Crystal  Symmetry  System  Functional  Remark  Result
In<sub>2</sub>Ga<sub>4</sub>O<sub>9</sub>  P-3c1  -  DFT-r2SCAN  -  cell volume per atom 10.6 Å^3/atom
La<sub>6</sub>Fe<sub>9</sub>Al<sub>4</sub>As  I4/mcm  -  r2SCAN+DMFT at 600 K with no U on the anions and a fixed double counting  -  DMFT luminous transmittance of a 10 nm thick metallic film 25 %; energy gap of the paramagnetic phase in the DMFT optical-response calculation 0.0 eV; DMFT optical spectral weight below 0.5 eV relative to band theory 96 %; DMFT-calculated linear absorption coefficient for 5000 nm light 24.8 per μm; reflectivity at 5000 nm (DMFT) 82 %; share of incident solar energy absorbed by a flat surface in DMFT 38.6 %
disilver selenide  Pnma  -  Boltzmann equation in r2SCAN+rVV10  -  r2SCAN+vdW average phonon linewidth-to-frequency ratio at 300 K 15.1 %
CuBe<sub>2</sub>GaSe<sub>4</sub>  I-4  (110) facet  r2SCAN+rVV10  -  surface energy γ 1.04 J m-2
Nd2Mo4O15  P-1  -  DFT-HSE06  4f levels left out  computed minimum vertical gap between the valence and conduction bands 4.82 eV; bandgap calculated with spin–orbit coupling (SOC) 4.78 eV
Ni<sub>4</sub>Zn<sub>3</sub>Si  P4/mmm  -  DFT-r2SCAN  -  heat of formation -0.32 eV per atom
MgBeSn2As4  I-4  -  r2SCAN+rVV10  -  cell volume per atom 24.6 Å^3/atom
TbCuSb2  P4/nmm  -  r2SCAN, with independent particles  -  film extinction coefficient at 193 nm 2.36; n<sub>film</sub>(193 nm) 1.39; thickness for OD 3 at 193 nm 46 nm
Zr2Nb2C3  R-3m  -  r2SCAN+rVV10  -  bulk modulus B<sub>0</sub> 231 GPa
CaBe<sub>2</sub>N<sub>2</sub>  I4/mcm  -  DFT-HSE06  -  computed bandgap 3.71 eV
MgHg<sub>2</sub>Cd<sub>2</sub>Te<sub>5</sub>  I-4m2  -  DFT-r2SCAN  -  mass density 6.11 g/cm3; formation energy with respect to competing phases 4 meV/atom; cohesive energy of the solid 2.13 eV per atom
ZnMnSnO<sub>4</sub>  P4<sub>1</sub>22  -  DFT-r2SCAN  -  net spin moment 0.00 μB per atom